Crystal	Case	Theory	Remark	E(+6/+4) − E_V, with E_V of amorphous InGa3Zn2O8 [eV]
carbon on the oxygen site near the interface of a-HfO2 on a-InGa3Zn2O8	6.8 Å into the amorphous InGa3Zn2O8 from interface 2	TASK	one site in one model; a metastable level in HSE06; the glass itself may hold the carrier; the defect moves or rebonds away from this site; includes a wider rearrangement of the stack; an unsure charge correction; its depth differs with its charge; the same calculation in HSE06 missed its lab check	2.39